Calculated properties

hydroxylated m-ZrO2(001) at a bridging OH coverage of 7.5 nm⁻², Cl atom (in Cl3Hf; bonded to Hf, and to Zr of the surface; accepting an H bond from O) of the adsorbed product of the step O-H* + HfCl4 → O-HfCl3* + HCl, adsorbed at a surface density of 0.93 × 10¹⁴ per cm²
functional: PBEsol ΔSCF on r2SCAN+rVV10 geometries
remark: not checked against measurements; the product may have lower forms
Cl 2p3/2 BE shift (reference: Cl attached to Hf in HfCl4 vapor): -2.14 eV